Calculated properties

With DFT (PBEsol), we obtain for Pt₃RhAl₄ (Im3̄m) a formation energy of -1.0 eV per atom.